First-principles data

Si(111) with a monolayer of H (one on each outermost Si atom), etch step (*Si)Si(OH)3 + H2O(g) → *SiH + Si(OH)4(g) (H2O breaking the last Si-Si back bond; once the site has reacted with 2 H2O), cell area 1.15 nm²
functional: transition-state theory on r2SCAN+rVV10
remark: this method missed its lab check on barriers
log₁₀ of the barrier-crossing rate (s⁻¹ per free site) from the gas phase at 25 °C and 1 Torr: -14.5
log₁₀ of the barrier-crossing rate (s⁻¹ per free site) from the gas phase at 250 °C and 1 Torr: -7.8
log₁₀ of the barrier-crossing rate (s⁻¹ per free site) from the gas phase at 600 °C and 1 Torr: -4.1
base-10 logarithm of the first-order rate constant in s⁻¹ for reaction of the adsorbed reactant at 25 °C: -11.8
base-10 logarithm of the first-order rate constant in s⁻¹ for reaction of the adsorbed reactant at 250 °C: -1.9
base-10 logarithm of the first-order rate constant in s⁻¹ for reaction of the adsorbed reactant at 600 °C: 3.4

α-cristobalite SiO$_2$(101) with an F coverage of 4.9 nm⁻², ligand transfer F* + NbCl5 → Cl* + NbFCl4, which hands Cl to a top Si atom (originally bonded to 3 O and 1 F), 1.63 nm² supercell
functional: transition-state theory on ωB97M-V//r2SCAN+rVV10 with a CCSD(T) cluster correction
remark: r2SCAN+rVV10 missed its lab check on barriers; a higher saddle may lie on the way
log10 r (r in s⁻¹ per free site) from the gas phase at 1 Torr, 150 °C: -9.3
log10 r (r in s⁻¹ per free site) from the gas phase at 1 Torr, 250 °C: -7.6
log10 r (r in s⁻¹ per free site) from the gas phase at 1 Torr, 350 °C: -6.4
log10 of the first-order rate constant in s⁻¹ for reaction of the adsorbed reactant at 150 °C: -1.6
log10 of the first-order rate constant in s⁻¹ for reaction of the adsorbed reactant at 250 °C: 1.0
log10 of the first-order rate constant in s⁻¹ for reaction of the adsorbed reactant at 350 °C: 2.7

adsorbate-free Si$_{0.5}$Ge$_{0.5}$(001)-(2×1) with its in-plane lattice constrained to that of Si (−2.0%), reaction SiH4(g) → SiH3* + H* (dissociative adsorption; SiH3 goes to the Si atom and H to the Ge atom) at the two atoms of one dimer (bare Si and bare Ge), 2.36 nm² supercell
functional: transition-state theory on r2SCAN+rVV10
remark: this method missed its lab check on barriers; one random arrangement of the alloy
log10 r (r in s⁻¹ per free site), from the gas phase at 1 Torr and 400 °C: 1.6
log10 r (r in s⁻¹ per free site), from the gas phase at 1 Torr and 600 °C: 2.0
log10 r (r in s⁻¹ per free site), from the gas phase at 1 Torr and 800 °C: 2.3
log10 r (r in s⁻¹ per free site), from the gas phase at 1 Torr and 1000 °C: 2.5
log₁₀ of the first-order rate constant for reaction from the adsorbed state, in s⁻¹, at 400 °C: 8.6
log₁₀ of the first-order rate constant for reaction from the adsorbed state, in s⁻¹, at 600 °C: 9.4